First-principles data

Within DFT-PBE, Ga2CS (R3m, #160) is found to have a directionally averaged hole effective mass (harmonic mean) of 0.261 m0, a G_H of 50.13 GPa, a Young's modulus (Voigt–Reuss–Hill average) of 124.9 GPa, an elastic stiffness coefficient c11 of 203.7 GPa and an elastic stiffness coefficient c12 of 59.84 GPa.